We ran r2SCAN+rVV10 on KN₂Ta [R3̄m, #166] (spin-unpolarized) and found that its volume is 13.5 Å³ per atom.

We ran r2SCAN on Cr₈Se₁₃ [C2/m, #12] and found that its volume is 21.1 Å³ per atom.

We ran r2SCAN on AgAlO₅Y₂ [P6̄m2, #187] and found that its volume is 13.8 Å³ per atom.

We ran r2SCAN on O₄Si₂Tl [R3̄m, #166] and found that its volume is 19.6 Å³ per atom.

We ran r2SCAN on Ti8Pt8Ge4Si3Sb [I-4m2] and found that its volume is 17.6 Å³ per atom.

When C₂MoV [P6₃/mmc, #194] is calculated with r2SCAN, the volume is 9.9 Å³ per atom.

We ran r2SCAN on BrC₂Sc₂Ta [P6₃/mmc, #194] and found that its volume is 14.6 Å³ per atom.

When Ag₂Hg₇Nb₂Pb₅S₄ [Pm, #6] is calculated with r2SCAN, the volume is 24.6 Å³ per atom.

When AgK₅P₂ [P6₃/mmc, #194] is calculated with r2SCAN, the volume is 32.7 Å³ per atom.

We ran HSE06 on Zn2AlPN4 [Pc] and found that its volume is 10.4 Å³ per atom.

When In3RhO6 [Ia-3] is calculated with r2SCAN, the volume is 12.5 Å³ per atom.

We ran HSE06 on F₆NaO₂RbSn₂ [Pnma, #62] and found that its volume is 15.7 Å³ per atom.

We ran r2SCAN on NiSiY [I4₁md, #109] and found that its volume is 18.0 Å³ per atom.

When C₉N₁₀Ta₁₇ [C2/m, #12] is calculated with r2SCAN, the volume is 11.2 Å³ per atom.

When Cd₃HgSe₄Te₂Zn₂ [P4̄m2, #115] is calculated with r2SCAN+rVV10, the volume is 28.2 Å³ per atom.

When Ni3Cu [R-3m] is calculated with r2SCAN, the volume is 10.7 Å³ per atom.